DFT results

| compound | symmetry | observed | theory | result |
|---|---|---|---|---|
| TaTlBr6 | #82 | - | HSE06 hybrid DFT | calculated least direct gap 2.88 eV |
| TaAg2NaS4 | #111 | - | r2SCAN meta-GGA | formation energy -0.82 eV/atom |
| ZrFe3Sr4O12 | #148 | - | r²SCAN+U | density 5.49 g/cm³; energy above competing phases 26 meV/atom |
| NiB (nickel monoboride) | #63 | density = 7.17 g/cm³ (orthorhombic, theoretical density) | r²SCAN+rVV10 | density 7.35 g/cm³; energy above competing phases 1 meV/atom; cohesive energy 5.86 eV/atom; states at Fermi level 0.26 per eV per atom |